DFT results

crystal; symmetry; case; method; remark; result; expt.
Fe3Al2B2; Cmmm; -; DFT (PBEsol); -; atomic volume 9.6 Å^3/atom; -
monoclinic YIrAgAl5; #12; [010] axis strained uniaxially by -2%; HSE06 hybrid DFT; -; calculated E_g 0.00 eV; -
cubic Mo2IrNiSi2; #216; -; PET-OMat-S (machine-learned potential); -; "v_L (polycrystal) 5.306 km/s; polycrystalline transverse sound velocity 2.175 km/s; θ_D^el 293.0 K"; -
orthorhombic Y2Pt; #62; ε_biax = +2% in the (100) plane; r2SCAN meta-GGA; -; atomic volume 25.7 Å^3/atom; -
orthorhombic Co3Pt5; #25; -; SevenNet-0 (machine-learned potential); -; atomic volume 14.3 Å^3/atom; -
Fe3SnTe2; P63/mmc; -; r²SCAN+rVV10; -; "elastic modulus C13 8.09 GPa; elastic modulus C33 45.89 GPa; elastic modulus C44 11.61 GPa; largest local magnetic moment (spin contribution) 2.934 Bohr magnetons; Poisson's ratio (Voigt–Reuss–Hill average) 0.319"; -
cubic Sc2RuPt; #225; -; r2SCAN meta-GGA; -; atomic volume 16.9 Å^3/atom; -
tetragonal Pt8Ag; #139; -; r2SCAN meta-GGA; -; near-Fermi-level density of states (DOS, window half-width ≈ 0.2 eV) 1.284 states/eV per atom; -
orthorhombic BaSrAl4Ge4; #65; +4.5% [100]/[001] shear strain; DFT (PBEsol); -; "average nearest-neighbor distance 2.743 Å; shortest Ge–neighbor distance in the first coordination shell 2.585 Å; longest center-to-vertex distance in the Ge coordination polyhedron 2.624 Å"; -
CuSbAs2; I-42d; -; WC; -; near-Fermi-level density of states (DOS, window half-width ≈ 0.2 eV) 0.153 states/eV per atom; -
Mn2NiPdAl4; Pmmm; +4.5% biaxial strain in the (001) plane, other dimensions held; DFT (PBEsol); -; "average nearest-neighbor distance 2.606 Å; shortest Mn–neighbor distance in the first coordination shell 2.631 Å; longest center-to-vertex distance in the Mn coordination polyhedron 3.346 Å"; -
CeLaCd3Pb3; P-4m2; -; r2SCAN meta-GGA; doubtful; near-Fermi-level density of states (DOS, window half-width ≈ 0.2 eV) 1.044 states/eV per atom; -
VC; P63/mmc; started as wurtzite; DFT (PBEsol); -; enthalpy of formation -0.35 eV atom⁻¹; VC (Fm-3m): formation enthalpy = -100.83 kJ/mol (298 K)
hexagonal VPdS2; #187; -; OFR2; -; calculated E_g 0.00 eV; -
cubic RbReF6; #225; -; SevenNet-0 (machine-learned potential); without LO-TO splitting; top zone-centre optical mode 609 cm-1; -
monoclinic Ca2Si3O8; #12; with the lattice vectors of Ca2Ge3O8; HSE06 hybrid DFT; -; calculated E_g 5.56 eV; -
Cd6S3Se2Te; R3m; -; r2SCAN meta-GGA; -; hole effective mass m_h* harmonically averaged over directions 0.305 mₑ; -
tetragonal TaRh; #129; -; WC; -; calculated E_g 0.00 eV; TaRh (phase not stated): band gap = 0 eV (a metal, no gap)
triclinic C6F8O4; #2; pressurized to 1.5 GPa; HSE06+D3(BJ); -; atomic volume 11.3 Å^3/atom; -
orthorhombic LaF3; #59; -; DFT (PBEsol); -; "a 4.028 Å; length of lattice vector b 5.077 Å; unit-cell edge length c 5.063 Å; density ρ 6.284 g cm⁻³; average nearest-neighbor distance 2.443 Å"; LaF3 (P-3c1): density = 5.94 g/cm³ (given as specific gravity)
trigonal Mn4TaNbO9; #158; -; PET-OMat-S (machine-learned potential); -; "elastic modulus C44 45.37 GPa; Poisson's ratio (Voigt–Reuss–Hill average) 0.328; v_L (polycrystal) 6.039 km/s; polycrystalline transverse sound velocity 3.059 km/s; θ_D^el 443.3 K"; -
tetragonal Hf4ZrN4; #87; ε_biax = -1% in the (001) plane; HSE06 hybrid DFT; -; calculated E_g 0.00 eV; -
tetragonal Pd2Co3Pt2Ni; #119; -; DFT (PBEsol); -; "near-Fermi-level density of states (DOS, window half-width ≈ 0.2 eV) 1.175 states/eV per atom; electron spin polarization in an energy window around E_F -65.08 %; largest local magnetic moment (spin contribution) 1.912 Bohr magnetons"; -
tetragonal TaMoCo6; #107; -; r2SCAN meta-GGA; -; "density ρ 11.39 g cm⁻³; average nearest-neighbor distance 2.490 Å; a 3.581 Å; unit-cell edge length c 14.34 Å; average Mo-site bond length (12 nearest neighbors) 2.510 Å"; -